Computed values

AlNa3P2 (Ibam) by r²SCAN+rVV10 -> max. stress optical coefficient (SOC) 18.7 per TPa, largest longitudinal-mode acousto-optic figure of merit 5.40 10⁻¹⁵ s³/kg, Brillouin figure (n⁷p²/ρv)_max 158.5 10⁻⁹ m² s/kg